Q: What does optB88-vdW+SOC give for Sn5ZrO3 (P31m)?
A: The computed band gap E_g is 0.00 eV.

Task: estimate the r2SCAN+rVV10 result for In2AlCo4Ge (Pmmm).
Answer: cell volume per atom 13.3 Å^3/atom